{"formula": "CdHPRb2", "sg": "P21/m", "xc": "r2SCAN + spin-orbit coupling", "spin-orbit-induced spin splitting in the valence band [meV]": 0.00, "coefficient α of the SOC-induced valence-band spin splitting [eV Å]": 0.00, "conduction band spin-splitting energy [meV]": 0.00, "spin-splitting parameter α of the conduction band [eV Å]": 0.00}
{"formula": "BaSrPt8B2", "sg": "P6/mmm", "xc": "r2SCAN", "density of states at the Fermi energy [per eV per atom]": 0.42}
{"formula": "AuCuF6Zn", "sg": "C2/c", "xc": "r2SCAN", "minimum Cu–F interatomic distance [angstrom]": 1.89, "minimum Zn–F interatomic distance [angstrom]": 1.99, "minimum Au–F interatomic distance [angstrom]": 2.08}
{"formula": "As4Ba2Pd3Pt", "sg": "P-4m2", "xc": "r2SCAN", "density of states at the Fermi energy [per eV per atom]": 0.56}
{"formula": "Au2Ni2Y5", "sg": "Cmce", "xc": "r2SCAN", "bare intraband plasma frequency ħω_p [eV]": 2.10, "unscreened plasma energy (minimum over polarisation directions) [eV]": 1.70, "lowest plasmon frequency [eV]": 12.23, "−ε′/ε″ (633 nm)": 0.11, "αs (opaque sample) [%]": 42, "daylight transmission at 10 nm thickness [%]": 28}
{"formula": "Al8Sr3Y", "sg": "R3m", "xc": "r2SCAN", "bandwidth of hyperbolic dispersion [eV]": 0.00, "mean interband ε″ (800–2500 nm)": 38}
{"formula": "Zr2FeRu", "sg": "P4/mmm", "xc": "r2SCAN", "d ln M/d ln V": 2.85, "bulk modulus [GPa]": 162}
{"formula": "Cs2Mg(H2P2O7)2·2H2O", "sg": "P-1", "xc": "r2SCAN shifted to the HSE06 gap", "threshold energy for direct absorption of 1 per micrometer [eV]": 8.19, "calculated excess of the optical onset over the energy gap [eV]": 0.89, "threshold energy for direct absorption of 10 per micrometer [eV]": 9.17, "direct-transition absorption coefficient α(589 nm) [per μm]": 0.00, "ideal solar cell efficiency η (thickness L = 0.5 μm, direct absorption) [%]": 0.0}